Calculated properties

With ωB97M-V/SMD//B3LYP-D4 with no outer waters, we obtain for [Co(NO3)2(H2O)4]+ (solvent: water) (octahedral, singlet, ligand bound by 2 O; ligand, in any protonation state: nitrate) a Co partial atomic charge (IAO) of 1.49 e, an average NO3 ligand charge (IAO) of -0.65 e, a mean q_IAO per H₂O ligand of 0.20 e and an intrinsic atomic orbital (IAO) charge of the most positive hydrogen of 0.456 e.